Formula & System & Functional & Remark & Result \\
\hline
bare Ru(0001) surface & F atom (bonded to Hf) of intact adsorbed HfF4, at a coverage of 0.99/nm² & RPBE ΔSCF on r2SCAN+rVV10 geometries & not checked against measurements & F 1s BE shift (after adding the work function of the surface without adsorbates, reference: F attached to Hf in HfF4 vapor) -3.22 eV \\
amorphous HfO2 with 6.7 OH groups/nm² & F atom (bonded to B; accepting an H bond from O; one of 2 alike) of intact adsorbed BF3, at a coverage of 0.84/nm² & PBEsol ΔSCF on r2SCAN+rVV10 geometries & not checked against measurements; one small patch, and a learned potential made the glass; a bond of the surface opens & ΔBE(F 1s) vs. F bonded to B in BF3(g) -3.97 eV \\
amorphous SiO2 with 4.1 OH groups/nm² & F atom (bonded to Si of the surface; one of 2 alike) of reacted NF3 (split into FNO (with O from the slab, with no bond to the surface) and 2 × F (on Si)), at a coverage of 0.69/nm² & r2SCAN ΔSCF on r2SCAN+rVV10 geometries & not checked against measurements; one small patch, and a learned potential made the glass; the surface is metastable, as it has a lower form; other products may be lower & ΔBE(F 1s) vs. F bonded to N in NF3(g) -2.03 eV; F 1s binding-energy shift excluding final-state relaxation, relative to F bound to N in gaseous NF3 -1.72 eV; final-state effect on the F 1s core-electron binding energy shift from F bonded to N in gaseous NF3 -0.31 eV \\
(111)-oriented TiN with O on every N site of the next growth layer and H attached to one of every three such O atoms & F atom (in F4S, which has no bond to the surface; bonded to S; one of 2 alike) of reacted SF6 (split into F4S (with no bond to the surface) and 2 × F (on Ti)), at a coverage of 1.08/nm² & RPBE ΔSCF on r2SCAN+rVV10 geometries & not checked against measurements; an idealized termination; other products may be lower; a charge-transfer final state, so the main line may lie higher & F 1s BE shift (after adding the work function of the surface without adsorbates, reference: F attached to S in SF6 vapor) -3.95 eV \\
amorphous Al2O3 with 7.2 OH groups/nm² & F atom (in F5Mo; bonded to Mo; accepting 2 H bonds from O) of reacted MoF6 (split into F5MoO (with O from the slab, with no bond to the surface) and F (on Al)), at a coverage of 0.90/nm² & HSE06 ΔSCF on r2SCAN+rVV10 geometries & not checked against measurements; one small patch, and a learned potential made the glass; the surface is metastable, as it has a lower form; includes a rearrangement of the slab; other products may be lower & ΔBE(F 1s) vs. F bonded to Mo in MoF6(g) -3.52 eV \\
clean NiSi(010) surface (indexed in Pnma with b as the shortest axis) & F atom (in C4F5; bonded to C; F-C 1.42 Å; one of 4 alike) of reacted hexafluorobutadiene (split into C4F5 (on Ni and Si) and F (on Si)), at a coverage of 0.89/nm² & r2SCAN ΔSCF on r2SCAN+rVV10 geometries & not checked against measurements; the thin slab distorts; the surface is metastable, as it has a lower form; other products may be lower & F 1s binding energy plus the adsorbate-free surface's work function, minus the 1s binding energy of F bonded to C in gaseous C4F6 at 1.31 Å from its heavy neighbor -4.31 eV; initial-state part of the F 1s shift (relative to F bonded to C in gaseous C4F6, 1.31 Å from its heavy neighbour, after adding the adsorbate-free surface's work function) -1.38 eV; final-state (screening) part of the F 1s shift (relative to F bonded to C in gaseous C4F6, 1.31 Å from its heavy neighbour, after adding the adsorbate-free surface's work function) -2.93 eV \\
bare a-InGaZnO4 surface & F atom (bonded to Si, and to Zn of the surface) of intact adsorbed SiF4, at a coverage of 0.86/nm² & PBEsol ΔSCF on r2SCAN+rVV10 geometries & not checked against measurements; one small patch, and a learned potential made the glass & ΔBE(F 1s) vs. F bonded to Si in SiF4(g) -3.05 eV \\
Si(100)-(2×1), with one Cl on each dimer atom & F atom (in F4Hf; bonded to Hf, and to Si of the surface) of reacted HfF4 (turned into ClF4Hf (with Cl from the slab, on Si)), coverage 0.85 per nm² & r2SCAN ΔSCF on r2SCAN+rVV10 geometries & not checked against measurements; other products may be lower & ΔBE(F 1s) vs. F bonded to Hf in HfF4(g) -0.62 eV; F 1s binding-energy shift excluding final-state relaxation, relative to F bound to Hf in gaseous HfF4 1.50 eV; final-state effect on the F 1s core-electron binding energy shift from F bonded to Hf in gaseous HfF4 -2.12 eV \\
Mo(110), with half a layer of O in threefold hollows (2×1) & F atom (bonded to B; one of 2 alike) of intact adsorbed BF3, coverage 0.89 per nm² & RPBE ΔSCF on r2SCAN+rVV10 geometries & not checked against measurements & F 1s BE shift (after adding the work function of the surface without adsorbates, reference: F attached to B in BF3 vapor) -3.98 eV \\